With MACE-MPA-0 (machine-learned potential), we obtain for In₅GaP₅Sb (Pmm2, orthorhombic) (remark: without LO-TO splitting) a top optical phonon of 318 cm-1. With MACE-MPA-0 (machine-learned potential), we obtain for CdZnPbO4 (P2/m) a volume of 13 Å³/atom. Calculations on CdLa₂MnO₆ (R3̄, rhombohedral) with optPBE-vdW yield a largest spin moment on one atom of 2.719 μB. With PET-MAD-S 1.6 (machine-learned potential), we obtain for Cd3Zn3Se5Te (P3m1) (remark: without LO-TO splitting) a top optical phonon of 235 cm-1. With MACE-MPA-0 (machine-learned potential), we obtain for VAu2 (P6/mmm) (remark: not the ground state) an elastic constant C44 of 8.50 GPa, a Poisson's ratio (Hill average) of 0.428, a longitudinal speed of sound in a polycrystal of 3.195 km/s, a transverse speed of sound in a polycrystal of 1.133 km/s and an elastic Debye temperature of 149.5 K. Calculations on LaCoAl₆ (P4/mmm, tetragonal) (fixed LaCoGa₆ cell) with DFT-LDA yield a calculated band gap of 0.0 eV. Calculations on YSc₄Ir₅ (P4/mmm, tetragonal) with MACE-MPA-0 (machine-learned potential) yield an energy of formation of -1.0 eV/atom. Calculations on BaLuCuS₂Te (Cmcm, orthorhombic) with PET-OMAD-S (machine-learned potential) (remark: without LO-TO splitting) yield a top optical phonon of 265 cm-1.